Task: estimate the PBEsol ΔSCF on r2SCAN geometries result for a substitutional S impurity at the O site paired with a substitutional Zn impurity at the Ga site (S_O–Zn_Ga) in β-Ga2O3 (C2/m, #12) (charge +3, on the Ga site with 6 O at 1.94 to 2.08 Å and the O site with 4 Ga at 1.87 to 2.07 Å, atom: O with 1 S at 1.59 Å and 1 Ga at 1.93 Å, 1.6 Å from the defect) (remark: such values missed their lab check).
Answer: core-level O 1s binding-energy shift (relative to the same site in the perfect crystal) 2.74 eV and core-level O 1s binding-energy shift (relative to the mean over O's sites in the perfect crystal) 2.52 eV

Q: What does RPBE at r2SCAN's lattice give for N on O's site in cubic Y2O3 (Ia-3) (charge +4, C1 symmetry, local vibrational mode: the 2nd highest of 3, an asymmetric O-N-O stretch) (remark: its lab check passed, but had no case like this)?
A: The harmonic wavenumber is 878 cm-1.